{"formula": "tantalum trialuminide", "sg": "#139", "case": "D022 structure, [100] tensile loading, all other stress components relaxed to zero", "xc": "DFT (r2SCAN)", "volume change (at 1% tensile strain) [%]": 0.5, "volume change (at 2.5% tensile strain) [%]": 1.4, "volume change (at 5% tensile strain) [%]": 2.8, "volume change (at 7.5% tensile strain) [%]": 4.4, "volume change (at 10% tensile strain) [%]": 5.9, "volume change (at 12.5% tensile strain) [%]": 7.2}